Computed values

formula & space group & functional & result \\
\hline
MgTh8S17 & C2/m & r2SCAN & V$_{zz}$(Mg) -0.87 ×10²¹ V/m²; η of the EFG at Mg 0.49; size of the Mg NMR quadrupolar coupling C$_{Q}$ 4.19 MHz; highest ν$_{NQR}$(Mg) 1.20 MHz \\
Rh$_{2}$InGa$_{2}$ & P4/mbm, tetragonal & r2SCAN & V$_{zz}$(Rh) 2.50 ×10²¹ V/m²; η of the EFG at Rh 0.42; V$_{zz}$(In) 24.5 ×10²¹ V/m²; η of the EFG at In 0.00; size of the In NMR quadrupolar coupling C$_{Q}$ 457 MHz; highest ν$_{NQR}$(In) 76.1 MHz \\
NaAgReCl$_{6}$ & P$\bar{3}$1c, trigonal & r2SCAN+rVV10 & V$_{zz}$(Na) 0.29 ×10²¹ V/m²; η of the EFG at Na 0.01; size of the Na NMR quadrupolar coupling C$_{Q}$ 0.720 MHz; highest ν$_{NQR}$(Na) 0.360 MHz; V$_{zz}$(Ag) -0.116 ×10²¹ V/m²; η of the EFG at Ag 0.41 \\
Fe$_{4}$Rh & I4/m, tetragonal & r2SCAN & V$_{zz}$(Fe) 0.74 ×10²¹ V/m²; η of the EFG at Fe 0.03; V$_{zz}$(Rh) 1.28 ×10²¹ V/m²; η of the EFG at Rh 0.00 \\
ordered Cs$_{0.5}$K$_{1.5}$CdSn & Pm, monoclinic & r2SCAN & V$_{zz}$(Cs) -4.71 ×10²¹ V/m²; η of the EFG at Cs 0.21; size of the Cs NMR quadrupolar coupling C$_{Q}$ 0.391 MHz; highest ν$_{NQR}$(Cs) 0.083 MHz; V$_{zz}$(Cd) -24.6 ×10²¹ V/m²; η of the EFG at Cd 0.19 \\
Ni$_{2}$InS$_{3}$ & P$\bar{3}$m1, trigonal & r2SCAN & V$_{zz}$(In) -11.0 ×10²¹ V/m²; η of the EFG at In 0.05; size of the In NMR quadrupolar coupling C$_{Q}$ 205 MHz; highest ν$_{NQR}$(In) 34.1 MHz; V$_{zz}$(S) -4.24 ×10²¹ V/m²; η of the EFG at S 0.93 \\
K$_{3}$ScSb$_{2}$ & Ibam, orthorhombic & r2SCAN+rVV10 & V$_{zz}$(Sc) -1.91 ×10²¹ V/m²; η of the EFG at Sc 0.19; size of the Sc NMR quadrupolar coupling C$_{Q}$ 10.2 MHz; highest ν$_{NQR}$(Sc) 2.17 MHz; V$_{zz}$(Sb) 5.99 ×10²¹ V/m²; η of the EFG at Sb 0.23 \\
SrAlGeF & P4/nmm & r2SCAN & V$_{zz}$(F) 0.57 ×10²¹ V/m²; η of the EFG at F 0.00 \\
NaCdVO$_{4}$ & Cmcm, orthorhombic & r2SCAN & V$_{zz}$(V) -0.81 ×10²¹ V/m²; η of the EFG at V 0.45; size of the V NMR quadrupolar coupling C$_{Q}$ 1.02 MHz; highest ν$_{NQR}$(V) 0.214 MHz \\
YScPt$_{2}$Ga$_{2}$ & P$\bar{3}$m1, trigonal & r2SCAN & V$_{zz}$(Y) -2.82 ×10²¹ V/m²; η of the EFG at Y 0.00; V$_{zz}$(Sc) 0.52 ×10²¹ V/m²; η of the EFG at Sc 0.00; size of the Sc NMR quadrupolar coupling C$_{Q}$ 2.76 MHz; highest ν$_{NQR}$(Sc) 0.592 MHz \\
Nb$_{2}$MoTe$_{6}$ & C2/m, monoclinic & r2SCAN+rVV10 & V$_{zz}$(Nb) -6.79 ×10²¹ V/m²; η of the EFG at Nb 0.44; size of the Nb NMR quadrupolar coupling C$_{Q}$ 52.5 MHz; highest ν$_{NQR}$(Nb) 8.61 MHz; V$_{zz}$(Mo) -9.41 ×10²¹ V/m²; η of the EFG at Mo 0.52 \\
PbZr(PO$_{4}$)$_{2}$ & C2/m, monoclinic & r2SCAN & V$_{zz}$(Pb) -15.8 ×10²¹ V/m²; η of the EFG at Pb 0.67; V$_{zz}$(Zr) -8.38 ×10²¹ V/m²; η of the EFG at Zr 0.26; size of the Zr NMR quadrupolar coupling C$_{Q}$ 35.7 MHz; highest ν$_{NQR}$(Zr) 10.6 MHz \\
Y$_{4}$RhGa$_{3}$ & Pmm2, orthorhombic & r2SCAN & V$_{zz}$(Rh) -4.21 ×10²¹ V/m²; η of the EFG at Rh 0.53 \\
Ba$_{3}$SiS$_{5}$ & I4/mcm, tetragonal & r2SCAN+rVV10 & V$_{zz}$(Si) -0.55 ×10²¹ V/m²; η of the EFG at Si 0.00 \\
ScCoNi$_{2}$Ga$_{4}$ & R$\bar{3}$m, rhombohedral & r2SCAN & V$_{zz}$(Sc) 0.43 ×10²¹ V/m²; η of the EFG at Sc 0.00; size of the Sc NMR quadrupolar coupling C$_{Q}$ 2.31 MHz; highest ν$_{NQR}$(Sc) 0.495 MHz; V$_{zz}$(Co) 0.04 ×10²¹ V/m²; V$_{zz}$(Ni) 0.57 ×10²¹ V/m² \\
Ni$_{5}$CoTe$_{12}$ & C2/m, monoclinic & r2SCAN+rVV10 & V$_{zz}$(Co) 2.08 ×10²¹ V/m²; η of the EFG at Co 0.05; size of the Co NMR quadrupolar coupling C$_{Q}$ 21.1 MHz; highest ν$_{NQR}$(Co) 4.52 MHz \\
Y4N3S & P63/mmc & r2SCAN & V$_{zz}$(S) 2.98 ×10²¹ V/m²; η of the EFG at S 0.00; size of the S NMR quadrupolar coupling C$_{Q}$ 5.00 MHz; highest ν$_{NQR}$(S) 2.50 MHz \\
Cu$_{2}$GeTe$_{4}$ & I$\bar{4}$2m, tetragonal & r2SCAN+rVV10 & V$_{zz}$(Cu) -0.04 ×10²¹ V/m²; V$_{zz}$(Ge) 0.17 ×10²¹ V/m²; η of the EFG at Ge 0.00; size of the Ge NMR quadrupolar coupling C$_{Q}$ 0.802 MHz; highest ν$_{NQR}$(Ge) 0.134 MHz; V$_{zz}$(Te) 37.8 ×10²¹ V/m² \\
K$_{7}$O$_{2}$IBr$_{2}$ & I4/mmm, tetragonal & r2SCAN+rVV10 & V$_{zz}$(O) 0.63 ×10²¹ V/m²; η of the EFG at O 0.00; size of the O NMR quadrupolar coupling C$_{Q}$ 0.388 MHz; highest ν$_{NQR}$(O) 0.116 MHz; V$_{zz}$(I) -0.91 ×10²¹ V/m²; η of the EFG at I 0.00 \\
Sc$_{2}$RhGa$_{2}$ & P4/mbm, tetragonal & r2SCAN & V$_{zz}$(Sc) -2.03 ×10²¹ V/m²; η of the EFG at Sc 0.42; size of the Sc NMR quadrupolar coupling C$_{Q}$ 10.8 MHz; highest ν$_{NQR}$(Sc) 2.27 MHz; V$_{zz}$(Rh) 12.6 ×10²¹ V/m²; η of the EFG at Rh 0.00 \\
ZrInBi$_{2}$ & P4/mmm, tetragonal & r2SCAN+rVV10 & V$_{zz}$(Zr) 0.68 ×10²¹ V/m²; η of the EFG at Zr 0.00; size of the Zr NMR quadrupolar coupling C$_{Q}$ 2.89 MHz; highest ν$_{NQR}$(Zr) 0.867 MHz; V$_{zz}$(In) -22.3 ×10²¹ V/m²; η of the EFG at In 0.00 \\
Ba$_{2}$AlGe$_{3}$ & Pmm2, orthorhombic & r2SCAN & V$_{zz}$(Al) 0.20 ×10²¹ V/m²; η of the EFG at Al 0.85; size of the Al NMR quadrupolar coupling C$_{Q}$ 0.695 MHz; highest ν$_{NQR}$(Al) 0.188 MHz \\
ScGaF6 & Fm-3m & r2SCAN & V$_{zz}$(Sc) 0.00 ×10²¹ V/m²; V$_{zz}$(Ga) 0.00 ×10²¹ V/m²; V$_{zz}$(F) 11.4 ×10²¹ V/m²; η of the EFG at F 0.00 \\
LaPd$_{2}$BiSb & P4/nmm, tetragonal & r2SCAN & V$_{zz}$(La) 3.33 ×10²¹ V/m²; η of the EFG at La 0.00; size of the La NMR quadrupolar coupling C$_{Q}$ 16.6 MHz; highest ν$_{NQR}$(La) 3.56 MHz; V$_{zz}$(Bi) -38.6 ×10²¹ V/m²; η of the EFG at Bi 0.00 \\